First-principles data

formula, system, functional, remark, Ea from the adsorbed reactant [eV]
the reaction CH3C(CH)NH2* → CH3C(C)NH2* + H* on Rh(111), -, optB88-vdW//rev-vdW-DF2, the same calculation in rev-vdW-DF2 missed its lab check, 0.47
the reaction BH* → B* + H* on Mo(110), -, RPBE//rev-vdW-DF2, -, 0.44
CH3C(CH2)CH2* → TMM* + H* on the Ru(10-15) surface, tmm: trimethylenemethane, rev-vdW-DF2, this method missed its lab check, 0.47
the reaction SiHF* → SiF* + H* on Ir(111), -, optB88-vdW//rev-vdW-DF2, the same calculation in rev-vdW-DF2 missed its lab check; the saddle is mainly another motion than the bond's breaking, 0.08